Simulation summary

zinc blende ZnS (#216), Si on the Zn site (Si_Zn) | r²SCAN | r_min(Si–S), charge state q = +2: 2.16 Å | off-center displacement of Si (charge state +2): 0.00 Å | r_min(Si–S), charge state q = 0: 2.29 Å | off-center displacement of Si (charge state 0): 1.38 Å